First-principles data

Compound & System & Method & Remark & Isotropic ⁶⁹Ga hyperfine coupling a [MHz] & Axial ⁶⁹Ga hyperfine coupling b (A∥ = a + 2b) [MHz] \\
\hline
wurtzite GaN & interstitial platinum atom, charge +1, spin 1/2, about C1 symmetry, nucleus: Ga with 4 N at 1.89 to 2.10 Å and 1 Pt at 2.45 Å, 2.45 Å from the atom with the most spin & r²SCAN on HSE06 geometries & the isotropic part lacks core polarization; in a test radical the isotropic part was over 25% off the all-electron value & -94.2 & 2.92 \\